Computed values

rhombohedral GeSb2Te4 (0001) covered by rhombohedral Sb2Te2Se (0001) | r²SCAN+rVV10 | work of separation per unit area 0.34 J m-2 | shortest nearest-neighbour distance across the interface 3.91 angstrom | interfacial dipole energy 0.04 eV
4H-SiC (0001)–AuSb2 interface | r²SCAN with HSE06 band edges (remark: this method failed its lab check) | Schottky barrier Φn 1.31 eV | Schottky barrier Φp 1.83 eV
orthorhombic MgTi2O5 (001)/orthorhombic AgCu2PS4 (010) heterointerface | r²SCAN+rVV10 with HSE06 band edges | VBO (film relative to the substrate) -0.78 eV | CBO (film relative to the substrate) 1.18 eV
F-43m InAs(110) on F-43m CdSe(110), fit 2 | r²SCAN+rVV10 (remark: this method missed its lab check) | VBO (film relative to the substrate) 0.77 eV | CBO (film relative to the substrate) -0.11 eV